Simulation summary

[MACE-MPA-0 (machine-learned potential)] CuO2SV [P4/mmm, No. 123] (remark: without LO-TO splitting): highest zone-center phonon frequency = 598 cm⁻¹